Calculated properties

DD-PBE0 on HSE06 geometries run on monoclinic ZrO₂, vacancy–La defect pair (VO–LaZr), charge 0, spin 1/2, on the O site with 3 Zr at a mean 2.09 Å, about C1 symmetry, nucleus: Zr with 7 O at 2.04 to 2.29 Å, 3.46 Å from the atom with the most spin (remark: hardly checked against measurements for such a metal; much of the isotropic part may be the PAW potential's error; the isotropic part is numerically unsure by about 3 MHz; the orbital term is left out, and may be large; the isotropic part lacks core polarization) finished: isotropic ⁹¹Zr HFCC = -8.31 MHz
r2SCAN on HSE06 geometries run on HfZrO4 [Pc], Sc on Hf's site next to Sr on Hf's site, polar orthorhombic phase, Hf and Zr in alternate (001) planes, charge 0, spin 1/2, about C1 symmetry, nucleus: Zr with 7 O at 2.01 to 2.29 Å, 4.04 Å from the atom with the most spin (remark: a lower, rearranged state exists; the isotropic part is numerically unsure by about 3 MHz; the isotropic part lacks core polarization; in a test radical the isotropic part was over 25% off the all-electron value) finished: isotropic ⁹¹Zr HFCC = -17.5 MHz
DD-PBE0 on HSE06 geometries run on zircon (ZrSiO₄), Y–Y defect pair (YZr–YZr), charge -1, spin 1/2, about Cs symmetry, nucleus: Zr with 8 O at 2.12 to 2.30 Å, 4.1 Å from the atom with the most spin (remark: the isotropic part is numerically unsure by about 3 MHz; the isotropic part lacks core polarization) finished: isotropic ⁹¹Zr HFCC = 1.47 MHz